HSE06 ΔSCF on r²SCAN+rVV10 geometries run on clean (1̄11)-oriented monoclinic ZrO₂ surface, Ti atom (bonded to 4 Cl, and to O of the surface) of intact adsorbed TiCl4, at a coverage of 0.75/nm² (remark: its lab check passed, but had no case like this; its calibration, in a metal, may not carry over; less sure, as electrons probably drifted into a level that the hole pulls down; less sure for a transition metal in a compound) finished: BE(Ti 2p3/2) relative to E_vac of the surface prior to adsorption (single-line experimental calibration) = 463.40 eV
r²SCAN+rVV10//rev-vdW-DF2 run on the reaction HI* → H* + I* on Ir(111) precovered with 7.8 Cl per nm², 1.03 nm² cell (remark: the same calculation in rev-vdW-DF2 missed its lab check on clean surfaces' barriers; the search may have missed a lower arrangement of the layer; any barrier to entering the layer is left out) finished: ETS − E(gas-phase reactant) = -0.20 eV
r²SCAN run on HfZrO₄ (Pc), Si–W complex (Si_{Hf}–W_{Hf}), defect with net charge +2 in the polar orthorhombic polymorph, (001) planes occupied alternately by hafnium and zirconium (remark: such values missed their lab check) finished: initial-state O 1s BE shift vs. pristine bulk (one atom, 1.3 Å from defect center) = 0.22 eV, initial-state O 1s BE shift vs. pristine bulk (one atom, 1.5 Å from defect center) = 0.82 eV, initial-state O 1s BE shift vs. pristine bulk (one atom, 2.1 Å from defect center) = 0.40 eV, O 1s binding energy shift from the defect-free crystal in the initial-state approximation, for one atom 2.5 Å from the defect centre (lower value of 2 site types at this distance) = 0.63 eV, initial-state O 1s core-level binding energy shift relative to the pristine crystal for an atom 2.5 Å from the defect center (higher value of 2 inequivalent site types at that distance) = 0.76 eV, O 1s binding energy shift from the defect-free crystal in the initial-state approximation, for one atom 2.9 Å from the defect centre (lower value of 2 site types at this distance) = -0.15 eV
PBEsol run on antipolar o-ZrO₂ (Pbca) doped with 3.12 cat.% La and with H on 1.56% of the anion sites, cell and ions relaxed to zero stress, single Zr₃₁LaO₆₃H SQS cell (remark: not checked against measurements) finished: total energy relative to the ferroelectric orthorhombic phase (Pca21) = -8.3 meV per formula unit
r²SCAN run on MoS₂ in the monolayer limit, one impact of a neutral 25 eV Kr atom, normal incidence, impact line 1.44 Å from one top S atom and 1.89 Å from another top S atom, slab at 0 K, at peak force on the projectile (remark: not checked against measurements; one trajectory, not a mean) finished: P.E. w.r.t. the resting slab and a non-interacting projectile = 9.88 eV
harmonic transition-state theory on r²SCAN+rVV10//rev-vdW-DF2 run on breakdown of CHCHCH already adsorbed on rhodium (100) into C₂H₂* and CH* (remark: the same calculation in rev-vdW-DF2 missed its lab check on barriers) finished: log10 kf(200 °C) in s⁻¹ = 4.9, log10 kf(300 °C) in s⁻¹ = 6.4, log10 kf(400 °C) in s⁻¹ = 7.4, common logarithm of the rate constant of the back reaction in s⁻¹ per site, at 300 °C and unit coverages = -1.7
BEEF-vdW on rev-vdW-DF2 geometries run on unfunctionalized RuAl(110), ordered monolayer of the phosphonic acid C6H2F5O3P (R-PO(OH)2 → RPO3H* + ½ H2, R = pentafluorophenyl), 3.19 molecules/nm², 2 per cell (remark: not checked against measurements; r2SCAN+rVV10's magnetism here may be an artefact) finished: energy change per molecule on reaction of the gas with the uncoated surface (negative if energy is released) = -1.89 eV, substrate workfunction (WF) before SAM deposition = 4.91 eV
transition-state theory on r²SCAN+rVV10 run on otherwise passivated Si(001)-(2×1):H surface, reaction F* + H* → HF(g) (recombinative desorption) at facing atoms of two dimer rows (Si-F and Ge-H), 2.36 nm² supercell (remark: this method missed its lab check on barriers; a state with two lone dangling bonds may have a lower, spin-polarized form; the products lie above the transition state) finished: log10 of the barrier-crossing rate constant (k in s⁻¹) at 400 °C = -8.6, log10 of the barrier-crossing rate constant (k in s⁻¹) at 600 °C = -3.6, log10 of the barrier-crossing rate constant (k in s⁻¹) at 800 °C = -0.4, log10 of the barrier-crossing rate constant (k in s⁻¹) at 1000 °C = 1.8
PBEsol ΔSCF on HSE06 geometries run on SiO₂/GaN(11̄00) interface, Si atom (bonded to 3 O at 1.59 to 1.85 Å and 1 Ga at 2.51 Å; 1.8 Å from the defect's centre; 0.9 Å into the amorphous SiO2 from the interface) at an N vacancy (charge +1; 0.6 Å into the GaN from the interface) in a stack (remark: atoms' shifts narrowly missed their lab check; one small model of the interface; atoms move off their sites; the frozen core made Si's shifts 12% too large in test molecules) finished: core-level shift (CLS) of Si 2p from its mean binding energy inside the pristine (defect-free) amorphous SiO₂ = -0.03 eV, initial-state Si 2p CLS vs. the mean line of the defect-free a-SiO₂ interior = 1.09 eV, final-state relaxation component of the silicon 2p photoemission shift from the average line inside the amorphous SiO₂ before the defect is introduced = -1.12 eV
HSE06 run on SiO2 on Si0.75Ge0.25(001) strained to Si, Si dangling bond (backed by two Si and one Ge, a model of the Pb1 centre) with added O near the interface, 1.0 Å into the Si0.75Ge0.25 from interface 1 (remark: one site in one model; shallow levels aren't counted; a lower structure may be missing; the passivant also bonds to other atoms; its rebonding leaves an atom further out short of a bond; its depth differs with its charge) finished: equilibrium charge state with EF = E_VBM of Si₀.₇₅Ge₀.₂₅ = 0.00 e, stable charge q at the Si₀.₇₅Ge₀.₂₅ conduction-band edge Fermi level position = -1 e
HSE06 on r²SCAN geometries run on amorphous Ga-Zn-O with Ga:Zn = 2:1, O atom (bonded to 1 Ga and 2 Zn; 3.16 Å from the defect) at an O vacancy (charge +2; the missing O was bonded to 3 Ga; nearest metals Ga at 1.9 Å, Ga at 1.9 Å, Ga at 2.1 Å, Ga at 3.2 Å and Zn at 3.5 Å) (remark: such values missed their lab check; a learned potential made the glass; includes a lasting rearrangement of the glass) finished: C_Q (e²qQ/h) of ¹⁷O = 5.59 MHz
PBEsol run on ZrPtGa (P-62m) (remark: not checked against measurements; the lattice has imaginary phonons at 295 K in one or more functionals) finished: ballistic-limit conductance per cross-sectional area, current crossing the (0001) plane = 0.532 ×10¹⁵ S/m², ballistic-limit conductance per cross-sectional area, current crossing the (101̄0) plane = 0.0727 ×10¹⁵ S/m², ballistic-limit conductance per cross-sectional area, current crossing the (112̄0) plane = 0.0720 ×10¹⁵ S/m², ballistic-limit conductance per cross-sectional area, current crossing the (101̄1) plane = 0.460 ×10¹⁵ S/m², ⟨G/A⟩ in the ballistic limit, averaged over all plane normals = 0.273 ×10¹⁵ S/m²